DFT results

AlCu<sub>2</sub>IrMo<sub>2</sub>Ni<sub>2</sub> [Pmmm, #47], SL with (m, n) = (2, 2) by GGA-PBE → V/N 13.3 Å³ per atom